{"compound": "caesium germanium iodide", "space_group": "Pnma, orthorhombic", "method": "r2SCAN", "E_form [eV/atom]": -1.1}
{"compound": "iron nickel boride FeNiB", "space_group": "Ima2, orthorhombic", "system": "+3.6% biaxial strain in the (001) plane, other dimensions held", "method": "PBEsol", "theoretical energy gap [eV]": 0.0}
{"compound": "simple cubic bismuth", "space_group": "Pm3̄m, cubic", "method": "WC", "DOS within ~0.2 eV of EF [states/eV per atom]": 0.550, "mean magnitude of the group velocity on the Fermi surface [10⁵ m/s]": 16.97}
{"compound": "Cd₅HgSe₃Te₃", "space_group": "Cm, monoclinic", "system": "+1% uniaxial strain along [100], other dimensions held", "method": "r2SCAN", "E(ε) − E(0) [meV atom⁻¹]": 0.501, "tension-positive uniaxial stress [GPa]": 0.667}